First-principles data

Formula & Symmetry & Case & Functional & Remark & Result \\
\hline
AlN(10-10) surface with each top-layer Al capped by one OH and each top-layer N by one H & - & band of the antisymmetric C-H stretch of CH3 bonded to Si (6 modes per cell) at the reacting site after the step O-H* + SiMe3(NMe2) → O-SiMe3* + HNMe2, in-plane cell area of 0.9 nm² & r2SCAN+rVV10 & the product may have lower forms & lowest harmonic frequency in the band 3077 cm⁻¹; harmonic frequency ω of the band's highest-frequency mode 3109 cm⁻¹; harmonic infrared absorption frequency for surface-normal polarisation 3087 cm⁻¹; harmonic vibrational wavenumber for polarisation in the surface plane 3082 cm⁻¹ \\
trigonal Ta2C & P-3m1 & Cr diffusion via vacancies, occupying the Ta lattice site, associated with a missing Ta atom & RPBE on r2SCAN geometries & - & transition-state chromium magnetic moment 0.41 μ_B \\
Cu on In's site near the interface of amorphous HfO2 on amorphous In3GaZn2O8 & - & 0.6 Å into the amorphous In3GaZn2O8 from interface 2, at a site bonded to 6 O & r2SCAN & one site in one model; the glass itself may hold the carrier; not converged with the cell's size & Fermi level above the amorphous In3GaZn2O8 VBM at which charge states 0 and -1 have equal formation energy 0.89 eV \\
a shorted capacitor of polar (Pca21) Hf0.5Zr0.5O2 (001) between Mo(110) electrodes & - & 10 cation planes thick, ordered alloy, bcc Mo strained to fit the film, abrupt single-domain model, polarization counted from cubic fluorite & LDA on r2SCAN+rVV10 geometries & not checked against measurements & through-thickness electric field in the film (positive along P, negative against it) -0.5 MV/cm \\